Calculated properties

Crystal	Space group	Functional	Electron polaron level depth from the polaron equations [eV]	Largest single-atom displacement induced by the self-trapped electron [Å]	rms radius of the self-trapped electron [Å]	Self-trapping energy of the electron polaron obtained by solving the polaron equations [eV]	Hole polaron level depth ε_pol − E_VBM from the first-principles polaron equations [eV]	Maximum ionic displacement upon hole self-trapping [Å]
hexagonal La2O3	P-3m1	PBEsol	1.03	0.08	3.2	0.34	1.22	0.09